Calculated properties

When CsScVI6 [P312] is calculated with r²SCAN+U+rVV10, the onset of opposite-spin states below the top of the valence band is 0.69 eV and the absolute difference between majority- and minority-spin CBM energies is 0.05 eV.
When NiS2O6F2 [P-3] is calculated with r²SCAN+U+rVV10, the onset of opposite-spin states below the top of the valence band is 0.33 eV and the absolute difference between majority- and minority-spin CBM energies is 1.58 eV.